## Cd5S3Te2 [I-4m2]
rev-vdW-DF2 results
elastic stiffness coefficient c<sub>13</sub>: 40.54 GPa
elastic stiffness coefficient c<sub>33</sub>: 52.97 GPa
elastic stiffness coefficient c<sub>44</sub>: 17.53 GPa
Poisson's ratio (Hill): 0.368
aggregate compressional wave velocity V<sub>P</sub>: 3.552 km/s
v<sub>t</sub> (polycrystal): 1.623 km/s